DFT results

Q: What does r²SCAN+rVV10 give for the FeAsSe (010) surface (space group P21/c, #14) (14.5 Å film)?
A: The ionization potential (IP) is 4.77 eV.

Q: What does DFT-PBEsol give for a (110) slab of strontium indium iodide SrIn2I4 (space group C2/m, #12) (13.3 Å film)?
A: The ionization potential (IP) is 5.18 eV.

Q: What does r²SCAN+D3(BJ) give for a 2D form of Cu2TeCl6 (space group R-3, #148) (2 layers)?
A: The ionization potential (IP) is 6.02 eV.

Task: estimate the rev-vdW-DF2 result for a (110) slab of cesium rubidium gallium fluoride Cs2RbGaF6 (space group Fm-3m, #225) (9.7 Å film).
Answer: ionization potential (IP) 7.05 eV